{"formula": "tetragonal RhAg₂", "sg": "I4/mmm, #139", "xc": "PBEsol+SOC", "electronic density of states near the Fermi level (within about 0.2 eV) [states/eV per atom]": 0.959, "highest spin moment of any atom [Bohr magnetons]": 0.341, "magnitude of the largest atomic orbital magnetic moment [Bohr magnetons]": 0.043}
{"formula": "rhombohedral GaB₃N₃As", "sg": "R3m, #160", "xc": "r2SCAN+rVV10", "electronic density of states near the Fermi level (within about 0.2 eV) [states/eV per atom]": 0.062}
{"formula": "CaIr2SiP", "sg": "I4mm", "xc": "optB88-vdW", "electronic density of states near the Fermi level (within about 0.2 eV) [states/eV per atom]": 0.344}
{"formula": "HfZrPd2Cu2Al2", "sg": "P-4m2", "xc": "r2SCAN+SOC", "electronic density of states near the Fermi level (within about 0.2 eV) [states/eV per atom]": 0.388}
{"formula": "rhombohedral KDyTe₂", "sg": "R-3m, #166", "xc": "r2SCAN", "electronic density of states near the Fermi level (within about 0.2 eV) [states/eV per atom]": 1.180, "average Fermi velocity [10⁵ m/s]": 0.818, "spin polarisation near the Fermi level [%]": -86.39, "highest spin moment of any atom [Bohr magnetons]": 4.788}
{"formula": "L12 AuPd₃", "sg": "Pm-3m, #221", "xc": "MS-PBEl", "electronic density of states near the Fermi level (within about 0.2 eV) [states/eV per atom]": 1.268, "average Fermi velocity [10⁵ m/s]": 2.979}
{"formula": "tetragonal CdMgPt₂Al", "sg": "I-4m2, #119", "xc": "r2SCAN+SOC", "electronic density of states near the Fermi level (within about 0.2 eV) [states/eV per atom]": 0.214}
{"formula": "orthorhombic TaNbPd₃", "sg": "Cmcm, #63", "xc": "AM05", "electronic density of states near the Fermi level (within about 0.2 eV) [states/eV per atom]": 0.688}
{"formula": "rhombohedral CuGe₄S₂Se₃", "sg": "R3m, #160", "xc": "r2SCAN", "remark": "doubtful: it relaxed to a cell whose proportions differ from the given one's by over 8%", "electronic density of states near the Fermi level (within about 0.2 eV) [states/eV per atom]": 0.227}
{"formula": "rock-salt tin antimonide", "sg": "Fm-3m, #225", "xc": "r2SCAN", "electronic density of states near the Fermi level (within about 0.2 eV) [states/eV per atom]": 0.387, "average Fermi velocity [10⁵ m/s]": 14.45}
{"formula": "cubic TiRh₃", "sg": "Pm-3m, #221", "case": "+3% uniaxial strain along [001], other dimensions held", "xc": "HSE06", "electronic density of states near the Fermi level (within about 0.2 eV) [states/eV per atom]": 0.619, "average Fermi velocity [10⁵ m/s]": 5.435, "strain energy [meV/atom]": 15.07, "stress along the uniaxial loading direction (positive for tension) [GPa]": 11.44}
{"formula": "hexagonal scandium monosulfide", "sg": "P6₃/mmc, #194", "xc": "MS-B86bl", "electronic density of states near the Fermi level (within about 0.2 eV) [states/eV per atom]": 0.559, "average Fermi velocity [10⁵ m/s]": 4.258}
{"formula": "orthorhombic La₂ZnCu", "sg": "Amm2, #38", "xc": "PBEsol", "electronic density of states near the Fermi level (within about 0.2 eV) [states/eV per atom]": 1.127, "average Fermi velocity [10⁵ m/s]": 2.394, "G_VRH [GPa]": 10.17, "Young's modulus (Voigt–Reuss–Hill average) [GPa]": 28.24, "orientationally averaged unscreened plasma frequency [eV]": 3.442, "direction-averaged resistivity scaling figure of merit (ρ0λ) [10⁻¹⁶ Ω m²]": 14.29}
{"formula": "trigonal BaNaMg₂In₂", "sg": "P-3m1, #164", "case": "on the lattice of BaCaMg2In2", "xc": "LAK", "electronic density of states near the Fermi level (within about 0.2 eV) [states/eV per atom]": 0.577}
{"formula": "hexagonal CuSnBi", "sg": "P6₃mc, #186", "case": "at 1 GPa", "xc": "WC", "electronic density of states near the Fermi level (within about 0.2 eV) [states/eV per atom]": 0.421}
{"formula": "rhombohedral Ag₅Sn", "sg": "R32, #155", "case": "on the lattice of Pd5Sn", "xc": "PBEsol", "electronic density of states near the Fermi level (within about 0.2 eV) [states/eV per atom]": 0.235, "orientationally averaged unscreened plasma frequency [eV]": 6.340, "in-plane Drude plasma frequency [eV]": 6.438, "unscreened plasma frequency along c [eV]": 6.142, "direction-averaged resistivity scaling figure of merit (ρ0λ) [10⁻¹⁶ Ω m²]": 12.87, "ρ0λ within the basal plane [10⁻¹⁶ Ω m²]": 11.94}
{"formula": "HfZrO", "sg": "P3m1", "xc": "HSE06", "electronic density of states near the Fermi level (within about 0.2 eV) [states/eV per atom]": 0.206, "average Fermi velocity [10⁵ m/s]": 7.378, "G_VRH [GPa]": 113.0, "Young's modulus (Voigt–Reuss–Hill average) [GPa]": 280.9, "C11 [GPa]": 334.9, "C12 [GPa]": 99.38}
{"formula": "SrCaHg2Sn2", "sg": "P3m1", "xc": "HSE06", "electronic density of states near the Fermi level (within about 0.2 eV) [states/eV per atom]": 0.090, "G_VRH [GPa]": 29.23, "Young's modulus (Voigt–Reuss–Hill average) [GPa]": 71.74, "C11 [GPa]": 93.08, "C12 [GPa]": 40.95, "C13 [GPa]": 23.09}
{"formula": "tetragonal Co₂HfSi₂", "sg": "I4/mmm, #139", "case": "at 2 GPa", "xc": "LDA", "electronic density of states near the Fermi level (within about 0.2 eV) [states/eV per atom]": 0.473}
{"formula": "monoclinic Mo₂TaVC₂", "sg": "Cm, #8", "xc": "r2SCAN+SOC", "electronic density of states near the Fermi level (within about 0.2 eV) [states/eV per atom]": 0.599}
{"formula": "tetragonal dimanganese boride", "sg": "I4/mcm, #140", "xc": "LDA", "electronic density of states near the Fermi level (within about 0.2 eV) [states/eV per atom]": 0.814}
{"formula": "tetragonal TaFePtPd", "sg": "I-4m2, #119", "case": "+2% biaxial strain in the (001) plane, other dimensions held", "xc": "r2SCAN", "electronic density of states near the Fermi level (within about 0.2 eV) [states/eV per atom]": 0.767, "average Fermi velocity [10⁵ m/s]": 2.790, "spin polarisation near the Fermi level [%]": -50.94, "highest spin moment of any atom [Bohr magnetons]": 2.718, "strain energy [meV/atom]": 17.62, "avg. in-plane stress (+ = tension) [GPa]": 8.833}
{"formula": "tetragonal CaCu₂Zn₂B", "sg": "P4/mmm, #123", "case": "on the lattice of CaRu2Zn2B", "xc": "TPSS", "electronic density of states near the Fermi level (within about 0.2 eV) [states/eV per atom]": 0.273}
{"formula": "hexagonal V₂W₃N₅", "sg": "P-6m2, #187", "xc": "SCAN", "electronic density of states near the Fermi level (within about 0.2 eV) [states/eV per atom]": 0.416}